First-principles data

| crystal | space group | functional | mass density [g cm⁻³] | decomposition energy (negative if stable) [meV per atom] | cohesive energy per atom [eV atom⁻¹] | density of states at the Fermi level [per eV per atom] |
|---|---|---|---|---|---|---|
| NiPo | P63/mmc | r²SCAN+rVV10 | 11.18 | 93 | 3.65 | 0.60 |